Task: estimate the PBEsol result for Cu: the Cu(100) surface with 1 Cu, 1 O and 1 H added, structure a1092b.
Answer: energy relative to the starting structure -0.71 eV

Task: estimate the GGA-PBE result for the (0001) surface of Cs2Ba5Au10Sn2 [R-3m].
Answer: surface energy γ 0.04 J/m2

Q: What does GGA-PBE give for a Σ5(310) Al boundary containing Co and Y solutes?
A: The grain-boundary energy γ_GB is -0.875 J/m2, the ideal work of separation is 2.06 J/m2, the mean solute segregation energy is -1.07 eV per solute and the E_seg (weakest-bound solute) is -0.738 eV.

Task: estimate the r²SCAN result for Nb5P4 [I4/m, no. 87].
Answer: heat of formation -0.87 eV per atom

Task: estimate the r²SCAN+rVV10 result for YHSe [P4/nmm] (no spin).
Answer: D_calc 5.60 g cm⁻³ and cohesive energy 4.72 eV per atom

Q: What does r²SCAN give for the (10-14) Bi2KTe4 surface [R-3m, no. 166]?
A: The surface energy γ is 0.03 J/m2.

Task: estimate the r²SCAN result for Sn4Zr5 [P63/mcm, no. 193].
Answer: calculated E_g 0.00 eV

Q: What does r²SCAN+rVV10 give for Na2ScBr4F [P4/mmm]?
A: The cell volume per atom is 26.9 Å³ per atom.

Task: estimate the r²SCAN+rVV10 result for the (010) surface of CuAl2Te3I [Cm].
Answer: ionisation energy I at the semilocal level 5.05 eV and CBM depth below vacuum (semi-local functional) 3.63 eV

Q: What does r²SCAN+U give for MnY2KO5 [Immm, no. 71]?
A: The total magnetic moment per atom is 0.00 μ_B/atom.

Task: estimate the optB86b-vdW result for ZrOSe [P4/nmm, no. 129].
Answer: heat of formation -2.51 eV per atom

Task: estimate the r²SCAN result for Al7Cu16Sm6 [Fm-3m, no. 225].
Answer: D_calc 7.36 g cm⁻³, energy relative to the most stable decomposition products 22 meV atom⁻¹ and density of states at the Fermi energy 0.54 per eV per atom